MgTiN2 (Pnma, #62), vanadium substituting for Ti, 25% V substitution by r2SCAN → calculated gap between filled and empty levels 0.000 eV
InGaAl2As2Sb2 (Pm, #6), Pb substituting for Al (Pb_Al) (next to 3 As and 1 Sb), +1.2% biaxial strain in the (001) plane (indexed on the ordered cell), 1 in 8 by PBE → calculated gap between filled and empty levels 0.000 eV
β-InSe (P63/mmc), Sb substituting for Se, 1 in 16 by PBE+D3(BJ) (remark: doubtful: the moment doesn't fit the electron count, so bands are partly filled on this k-mesh) → calculated gap between filled and empty levels 0.000 eV
ZrSiS (P4/nmm, #129), Cl substituting for S (Cl_S), 1 out of 8 by PBE → calculated gap between filled and empty levels 0.000 eV
orthorhombic SiS2, As substituting for S (As_S), 1 out of 24 by HSE06@PBE → calculated gap between filled and empty levels 1.690 eV, net spin moment of the cell 1 μB, largest spin moment on one atom 0.279 μB
W2Mo2S3Se5 (P3m1, #156), Cr substituting for W (Cr_W) (site 2 of 2), 25% Cr substitution by PBE (remark: doubtful) → calculated gap between filled and empty levels 0.000 eV
Ag2ZnO4 (I4_1/amd, #141), neutral interstitial Cu (Cu_i), 28 atoms/cell by PBEsol+U → calculated gap between filled and empty levels 0.055 eV
2H-WS2, N substituting for S (N_S), biaxial ε∥ = +3% on (0001), 25% N by PBE+D3(BJ) → calculated gap between filled and empty levels 0.000 eV
SnSSe (P3m1, #156), As substituting for Se (As_Se) (site 2 of 3), 1 out of 12 by HSE06 → calculated gap between filled and empty levels 0.000 eV, net spin moment of the cell 1 μB, largest spin moment on one atom 0.239 μB
Al2NP (R3m, #160), Si substituting for Al (Si_Al) (4-fold site), 12.5% Si substitution by PBE → calculated gap between filled and empty levels 0.000 eV
Ba4GeBr4 (P-43m, #215), S substituting for Br (S_Br) (site 2 of 2), 6.25% S substitution by PBEsol → calculated gap between filled and empty levels 0.000 eV
In5Ga2AlSb8 (Amm2, #38), Sn substituting for In (Sn_In) (site 3 of 3), 20% Sn substitution by PBE+D3(BJ) → calculated gap between filled and empty levels 0.000 eV
InAl4P3As2 (R3m), neutral Al-on-P antisite (next to 3 Al and 1 In), 40-atom cell by PBE → calculated gap between filled and empty levels 0.000 eV
Ga3Al9O16N2 (P1, #1), dopant pair: middle by r2SCANh+D4 → calculated gap between filled and empty levels 2.933 eV, net spin moment of the cell 2 μB, largest spin moment on one atom 0.625 μB
WMoS3Te (P3m1, #156), neutral S vacancy (V_S) (site 1 of 3), 24 atoms/cell by HSE06 (remark: doubtful: the step to a band edge, which was taken from another method's bands, may not hold here) → calculated gap between filled and empty levels 0.000 eV
ordered Ta0.5Nb0.5N (Cmc2_1, #36), Mo substituting for Ta (Mo_Ta), 1 out of 8 by PBE → calculated gap between filled and empty levels 0.000 eV
YGe2SbTe5 (P3m1), As substituting for Te (next to 3 Sb), 20% As by LDA → calculated gap between filled and empty levels 0.000 eV
Ce2ZrS6 (P-3m1, #164) by PBE → calculated gap between filled and empty levels 0.000 eV
Sc2InGaO6 (Cm, #8), N substituting for O (N_O) (next to 1 Ga), 1 out of 18 by HSEsol → calculated gap between filled and empty levels 2.584 eV, net spin moment of the cell 1 μB, largest spin moment on one atom 0.616 μB
PbGe3O8 (Immm, #71), Sb substituting for Ge (Sb_Ge) (site 2 of 2), 1 out of 6 by PW91 → calculated gap between filled and empty levels 0.000 eV
PbSnS2 (R-3m, #166), As substituting for S (As_S), 1 out of 14 by LDA → calculated gap between filled and empty levels 0.000 eV
CsIO3 (R3m, #160), N substituting for O (N_O), 1 out of 27 by HSE06 → calculated gap between filled and empty levels 2.511 eV, net spin moment of the cell 1 μB, largest spin moment on one atom 0.587 μB
PtPdTe4 (P21/c) by HSE06 → calculated gap between filled and empty levels 0.035 eV
BiSbSeTe2 (Pm, #6), I substituting for Te (I_Te) (next to 1 Bi, 2 Sb and 3 Te), 12.5% I substitution by PBE+D3(BJ) → calculated gap between filled and empty levels 0.000 eV
ordered Ga0.8Al0.2As (R3m, #160), neutral As vacancy (V_As) (site 4 of 5), 30 atoms/cell by PBE → calculated gap between filled and empty levels 0.000 eV
In2Ga2Se3Te (P3m1) by LDA → calculated gap between filled and empty levels 0.082 eV
InGaAl2Sb4 (Pm, #6) by PBEsol → calculated gap between filled and empty levels 0.058 eV
TlAlSSe (R3m), neutral Se-on-S antisite, 28-atom cell by PBEsol → calculated gap between filled and empty levels 0.000 eV
ordered Si0.5Ge0.5 (P3m1, #156), neutral Ge vacancy (V_Ge), 36 atoms/cell by PBEsol (remark: doubtful: the moment doesn't fit the electron count, so bands are partly filled on this k-mesh) → calculated gap between filled and empty levels 0.000 eV
InScAlN3 (P3m1, #156), O substituting for N (O_N) (next to 3 In and 3 Sc), 16.7% O substitution by r2SCAN (remark: doubtful: the moment doesn't fit the electron count, so bands are partly filled on this k-mesh) → calculated gap between filled and empty levels 0.000 eV
ScPb2TaO6 (Amm2), Cu substituting for Pb, 1 in 8 by r2SCANh → calculated gap between filled and empty levels 2.363 eV, net spin moment of the cell 1 μB, largest spin moment on one atom 0.686 μB
ordered In0.5Ga0.5N (P3m1, #156), neutral In vacancy (V_In), 36 atoms/cell by PBEsol → calculated gap between filled and empty levels 0.044 eV